First-principles data

Calculations on [Ru(H2PO4)3(H2O)3] in water (octahedral, doublet, ligand bound by 3 phosphoryl O, protonated at phosphoryl O ×6; ligand, in any protonation state: phosphate) with ωB97M-V/SMD//B3LYP-D4 with no outer waters yield a min. WBO(Ru–O_phosphoryl) of 0.44, a highest Ru–phosphoryl O Wiberg bond index to the ligand of 0.47, a minimum Ru–water Wiberg bond order of 0.33 and a maximum ruthenium–water bond order (Wiberg) of 0.34.